{"formula": "gallium arsenide (GaAs)", "case": "B–vacancy defect pair (B_Ga–V_Ga), charge -1, spin 1, about Cs symmetry, nucleus: As with 4 Ga at 2.45 to 2.48 Å, 4.07 Å from the atom with the most spin, mean of 2 alike", "xc": "PBEsol on HSE06 geometries", "⁷⁵As nuclear quadrupole coupling constant [MHz]": 10.4, "net unpaired spin inside the atomic Voronoi polyhedron [electrons]": 0.041}
{"formula": "gallium nitride (GaN)", "case": "As–Ca defect pair (As_N–Ca_Ga), charge 0, spin 1/2, about C3v symmetry, nucleus: As with 3 Ga at 2.28 Å and 1 Ca at 2.63 Å, part of the defect and with the most spin", "xc": "PBEsol on HSE06 geometries", "⁷⁵As nuclear quadrupole coupling constant [MHz]": 179, "net unpaired spin inside the atomic Voronoi polyhedron [electrons]": 0.492}